We ran DFT (PBE) on Cs3CoF6 (Fm-3m, no. 225) (remark: not the ground state) and found that its net moment is 0.4 μB per atom.
When Pt3Se4S2 (R3, no. 146) is calculated with DFT-LDA, the volume is 18 Å³ per atom.
When the (11-20) surface of WC-type NbN (P-6m2) (8.8 Å film) is calculated with DFT (PBEsol), the surface energy is 3.2 J/m².
We ran DFT (PBE) on the (100) surface plane of MgSiO3 (C2/m, no. 12) (film thickness 6.3 Å) and found that its ionization potential is 7.7 eV.
We ran r2SCAN meta-GGA on CsMgBr3 (P63/mmc) and found that its volume is 33 Å³ per atom.
When the (001) surface of Ni3Sn4 (C2/m) (5.1 Å film) is calculated with PW91 (remark: doubtful: it includes the strain energy of another functional's geometry), the surface energy is 1.0 J/m².
When NiCu5 (C2/m, no. 12) is calculated with DFT (PBEsol), the volume is 11 Å³ per atom.
When the (11-20) surface of Hg2SSe (P3m1) (4.3 Å film) is calculated with PET-MAD-S 1.6 (machine-learned potential), the surface energy is 0.2 J/m².
When Hg_{Ag} in AgInSe2 (P4/nmm, no. 129) (1 in every 8 substituted) is calculated with DFT (PBEsol), the density of states within about 0.4 eV of the Fermi level is 0.290 states/eV per atom.
We ran DFT (PBEsol) on SnGeSb2 (I-42d, no. 122) and found that its lattice constant a is 8.127 Å and its lattice constant c is 6.183 Å.
When P substituting for O (5-fold site) in BaSrTi2O6 (R3m) (1 in 18) is calculated with DFT (PBEsol), the lattice constant a is 5.667 Å, the lattice constant c is 13.99 Å, the mean distance from the doped site to its 2 nearest neighbours is 2.360 Å and the change in volume per atom is 4.621 %.
We ran MACE-MPA-0 (machine-learned potential) on the (100) surface plane of ThAgPO (P4/nmm, no. 129) (film thickness 4.0 Å) and found that its surface energy is 1.0 J/m².